{"formula": "monoclinic Ge1 N1 Sr2 Zn1", "sg": "P2_1/m, No. 11", "xc": "DFT (r2SCAN)", "Bader partial charge averaged over Sr sites [e]": 1.41, "Bader partial charge averaged over Zn sites [e]": 0.15, "Bader partial charge averaged over Ge sites [e]": -1.19, "Bader partial charge averaged over N sites [e]": -1.79}
{"formula": "hexagonal Al3 Sb3 Zr10", "sg": "P-62m, No. 189", "case": "antimony-121 Mössbauer spectra", "xc": "DFT (r2SCAN)", "Sb isomer shift relative to InSb [mm/s]": 2.17, "antimony nuclear quadrupole coupling e²Qq [mm/s]": -4.60, "electric field gradient (EFG) V_zz at antimony nuclei [×10²¹ V/m²]": 10.5, "Sb quadrupolar asymmetry parameter η_Q": 0.93}
{"formula": "monoclinic Au1 S2 Sc1", "sg": "P2/c, No. 13", "xc": "DFT (r2SCAN)", "energy above the ground-state hull [meV atom⁻¹]": 47, "cohesive energy [eV/atom]": 4.71, "calculated density [g/cm³]": 5.86, "heat of formation with spin-orbit effects included [eV/atom]": -1.357}
{"formula": "hexagonal Ba1 Ga2 Ir1", "sg": "P6_3/mmc, No. 194", "xc": "DFT (r2SCAN)", "N(E_F) including spin-orbit coupling [per eV per atom]": 0.67}
{"formula": "Nb3Ru4Zn", "sg": "P4/mmm", "xc": "DFT (r2SCAN)", "compression modulus [GPa]": 245}
{"formula": "monoclinic Ag2 Np1 S4 Tl2", "sg": "C2/m, No. 12", "xc": "DFT (r2SCAN)", "ΔE_f [eV/atom]": -0.87}
{"formula": "BaZn2Sn2O7", "sg": "I4/mmm", "xc": "DFT (r2SCAN)", "r2SCAN band gap without spin-orbit coupling [eV]": 1.83}
{"formula": "orthorhombic Ga4 Gd1 Pt2 Y1", "sg": "Amm2, No. 38", "xc": "DFT (r2SCAN)", "electron occupation of the 5d subshell per platinum atom": 8.9, "occupied Pt 5d band centre relative to E_F [eV]": -3.68, "electron occupation of the 4s subshell per gallium atom": 1.1, "occupied Ga 4s band centre relative to E_F [eV]": -6.80, "electron occupation of the 4p subshell per gallium atom": 2.2, "occupied Ga 4p band centre relative to E_F [eV]": -3.15}
{"formula": "monoclinic Mn3Cm2Sb3O14", "sg": "C2/m, No. 12", "xc": "r2SCAN+U", "electron occupation of the 5s subshell per antimony atom": 0.7, "centre of gravity of the occupied Sb 5s states with respect to the top of the valence band [eV]": -9.50, "electron occupation of the 5p subshell per antimony atom": 1.1, "centre of gravity of the occupied Sb 5p states with respect to the top of the valence band [eV]": -6.23, "electron occupation of the 2p subshell per oxygen atom": 5.0, "centre of gravity of the occupied O 2p states with respect to the top of the valence band [eV]": -3.77}
{"formula": "rhombohedral Au1 F6 Li1", "sg": "R-3, No. 148", "xc": "DFT (r2SCAN)", "bulk-to-shear modulus ratio": 1.40, "longitudinal sound velocity [km/s]": 3.04, "transverse acoustic velocity [km/s]": 1.84, "Debye-averaged speed of sound [km/s]": 2.03, "θ_Debye [K]": 263, "κ_min [W m-1 K-1]": 0.71}
{"formula": "RbGe2SiP3", "sg": "Pmc21", "xc": "r2SCAN+rVV10", "cell volume per atom [Å^3/atom]": 25.8}
{"formula": "TiCoRhGe", "sg": "F-43m", "xc": "DFT (r2SCAN)", "Ti 3d projected DOS at the Fermi level (states/eV per Ti atom)": 0.26, "Co 3d projected DOS at the Fermi level (states/eV per Co atom)": 0.060, "Rh 4d projected DOS at the Fermi level (states/eV per Rh atom)": 0.11, "Ge 4s projected DOS at the Fermi level (states/eV per Ge atom)": 0.003, "Ge 4p projected DOS at the Fermi level (states/eV per Ge atom)": 0.041}